Computed values

crystal; space group; functional; bulk modulus [GPa]
Lu3Cu6ScIn2O12; C2/m, #12; r2SCAN+U; 136